First-principles data

According to r2SCAN on HSE06 geometries, the (F_i–Fe_Ga) defect complex in hexagonal GaN (charge -1, spin 5/2, about Cs symmetry, nucleus: Ga with 4 N at 1.90 to 1.96 Å, 3.2 Å from the atom with the most spin, mean of 2 alike) has a quadrupole coupling eQVzz/h of ⁶⁹Ga of -9.53 MHz and a net spin on the atom (in its Voronoi cell) of 0.008 electrons.